[optB88-vdW//rev-vdW-DF2] reaction N2H4* → 2 NH2* on Ru(0001) precovered with 1.3 (EtCp) per nm², 1.59 nm² cell (remark: the same calculation in rev-vdW-DF2 missed its lab check on clean surfaces' barriers; the clean surface's cell may differ in width): coverage-induced shift of the transition-state energy from its clean-surface value, both relative to the gas phase = 0.27 eV
[optB88-vdW//rev-vdW-DF2] SiF₄(ads) → SiF₃(ads) + F(ads) on Mo(110) at a Si precoverage of 14.3 nm⁻², 1.12 nm² cell (remark: the same calculation in rev-vdW-DF2 missed its lab check on clean surfaces' barriers; the clean surface's value is doubtful; it binds differently on the clean surface): coverage-induced shift of the transition-state energy from its clean-surface value, both relative to the gas phase = 0.72 eV